Computed values

Task: estimate the r2SCAN+rVV10 result for a neutral B atom on Ga's site in bare (111)B face of GaAs reconstructed with 2×2 periodicity (1.66 nm² supercell) (remark: this method missed its lab check).
Answer: segregation energy from the sixth atomic layer to the second atomic layer (negative if favourable) -0.52 eV and segregation energy from the sixth atomic layer to the fourth atomic layer (negative if favourable) 0.12 eV

Q: What does RPBE//r2SCAN+rVV10 give for a neutral Te atom on Ge's site in Cl-covered Ge(110) (1.36 nm² cell) (remark: r2SCAN+rVV10 missed its lab check; includes the strain of a crowded layer; the dopant has lost some of that site's bonds)?
A: The segregation energy from the sixth atomic layer to the second atomic layer (negative if favourable) is -1.53 eV.